| crystal | space group | case | method | remark | result |
|---|---|---|---|---|---|
| single hydrogen atom at an oxygen vacancy site in amorphous In-Ga-Zn oxide, cation ratio In:Ga:Zn = 4:1:1 | - | mean over 3 sites with 4 In around the site, Fermi level at the conduction band minimum, against ½O2 and ½H2 | HSE06 | a learned potential made the glass; not checked against measurements; some of its traps are shallow in r2SCAN, and may ionise in a larger cell | E_form, charge state -1 4.96 eV |
| beta-Si3N4 | P63/m | Zr_Si center, charge -1, spin 1/2, about Cs symmetry, nucleus: Zr with 5 N at 2.02 to 2.70 Å, part of the defect and with the most spin | r²SCAN on HSE06 geometries | hardly checked against measurements for such a metal; the orbital term is left out, and may be large; the isotropic part lacks core polarization; in a test radical the isotropic part was over 25% off the all-electron value | axial hyperfine parameter b of ⁹¹Zr (defined by A∥ = a + 2b) -16.9 MHz |
| (101)-oriented α-cristobalite SiO2 with a single-silanol surface concentration of 4.9 × 10¹⁴ cm⁻² | - | surface O atom (bonded to H and Si, and to Al of the adsorbate; donating an H bond to O; 0.1 Å below the adsorbate-free surface's top heavy atom) beside intact adsorbed Al(iBu)3, at a coverage of 0.61/nm² | HSE06 ΔSCF on r²SCAN+rVV10 geometries | its lab check passed, but had no case like this | binding energy Eb of the oxygen 1s level with respect to the vacuum level of the surface without adsorbates (calibrated to one measured line) 539.13 eV; O 1s CLS relative to the substrate component 1.18 eV |
| gas-phase reaction Y(MeCp)3 + H2O → Y(MeCp)2(OH) + MeCpH | - | - | transition-state theory on r²SCAN-D4//PBE0-D3(BJ) | not checked against measurements; the saddle lies below the separated products; the barrier from the reactants' complex may be much higher | log10 of the pseudo-first-order rate constant in s⁻¹ at 100 Pa of co-reactant and 200 °C 4.2; log10 of the pseudo-first-order rate constant in s⁻¹ at 100 Pa of co-reactant and 300 °C 4.0; log10 of the pseudo-first-order rate constant in s⁻¹ at 100 Pa of co-reactant and 400 °C 3.8 |
| (20-23) twin interface in TaN (WC type) | - | - | r2SCAN | not checked against measurements; a lower structure may exist; the cut leaves faces that lie above the crystal's plain ones | separation work 4.43 J m⁻² |
| CH3CH(CH)NCH* dissociation into CH3CHCH* and HCN* on the Al/Co-terminated CoAl(110) surface | - | - | harmonic transition-state theory on optB88-vdW//rev-vdW-DF2 | the same calculation in rev-vdW-DF2 missed its lab check on barriers | decadic logarithm of the forward rate coefficient in s⁻¹ at 200 °C 8.0; decadic logarithm of the forward rate coefficient in s⁻¹ at 300 °C 9.0; decadic logarithm of the forward rate coefficient in s⁻¹ at 400 °C 9.7; log10 of the reverse rate constant in s⁻¹ at 300 °C, per site at unit coverages 1.2 |
| gas-phase protolysis Ir(C2H4)2Cp + HCl → Ir(C2H4)2Cl + CpH | - | - | ωB97X-D3(BJ) | - | length of the newly formed Ir–Cl bond in the first product 2.28 Å; Mayer bond order between the newly bonded Ir and Cl atoms in the first product 0.83; Hirshfeld charge q(Ir) in the first product 0.27 e; r_H–C (new bond in product 2) 1.11 Å; H–C Mayer bond order in the second product (new bond) 0.92 |
| cubic Ge | Fd-3m | 90° Shockley partial dislocation, Burgers vector 1/6⟨112⟩, line along ⟨110⟩, glide plane (111), core structure: glide set, with the single-period reconstruction, dipole array with cores 20 Å apart | HSE06 on r²SCAN geometries | this method missed its lab check | E_HOMO − E_VBM(bulk), with bulk Eg = 0.77 eV 0.04 eV; LUMO energy above the bulk valence-band edge, with a bulk bandgap of 0.77 eV 0.61 eV |
| bixbyite In2O3 | Ia-3 | Re_In center, charge-state-specific ground-state geometry | HSE06 | the supercell may bias an open shell's anisotropy; not checked against measurements | ΔE^f (q = +2, EF = Ev, hydrostatic, ΔV/V0 = -1.5%) -48 meV; ΔE^f (q = +2, EF = Ev, hydrostatic, ΔV/V0 = +1.5%) 45 meV; change in defect formation energy at -2% biaxial strain in the (001) plane, most favorable orientation, charge state +2, Fermi level at the VBM -11 meV; change in defect formation energy at +2% biaxial strain in the (001) plane, most favorable orientation, charge state +2, Fermi level at the VBM 99 meV; formation energy at -1% strain under [110] uniaxial stress relative to the unstrained crystal, charge state +2, energetically most favourable orientation, Fermi level at the valence band maximum -3 meV; formation energy at +1% strain under [110] uniaxial stress relative to the unstrained crystal, charge state +2, energetically most favourable orientation, Fermi level at the valence band maximum 11 meV |
| cleavage of CO2* into CO* and O* on Ru(0001) with 9.8 CO per nm² preadsorbed | - | supercell area of 1.02 nm² | rev-vdW-DF2 | the barrier may be too high, as the path starts above the reactants' lowest state | O–C distance in the transition state, breaking bond 1.69 Å; ν_imag of the transition state (magnitude, slab frozen) 420 cm-1; net adsorbate charge at the transition state from Bader analysis -0.74 e; E_ZPE(TS) − E_ZPE(IS) -0.07 eV |
| gas-phase dissociative electron attachment e⁻ + B(vinyl)Cl2 → BCl2⁻ + C2H3 | - | - | CCSD(T)//ωB97X-D3(BJ) | not checked against measurements | thermochemical reaction threshold ΔE(0 K) 3.53 eV |
| Si in place of one Ni atom in the top plane of the ferromagnetic Ni(111) surface | - | - | BEEF-vdW on rescaled rev-vdW-DF2 geometries | the same calculation in rev-vdW-DF2 missed its lab check on pure metals | Si-for-Ni substitutional energy E_subst (reference states: pure solid Si, pure ferromagnetic solid Ni) -1.68 eV; energy change on moving the impurity to this site from an equivalent site 4.0 Å below the surface -0.21 eV |